Computed values

| Crystal | Space group | Method | Onset of direct absorption at 1 per μm [eV] | Calculated onset above band gap [eV] | Onset of direct absorption at 10 per μm [eV] | Direct absorption at 589 nm [per μm] | Efficiency of an ideal solar cell 0.5 μm thick by direct absorption [%] |
|---|---|---|---|---|---|---|---|
| monoclinic C5H6O4Zn | P2/c | r2SCAN+rVV10 shifted to the HSE06 gap | 7.00 | 0.24 | 7.33 | 0.00 | 0.0 |